Calculated properties

[ωB97M-V//ωB97X-D3(BJ)] gas-phase dissociation SiMeBr → SiBr + CH3 (remark: not checked against measurements): bond dissociation energy at 0 K = 3.17 eV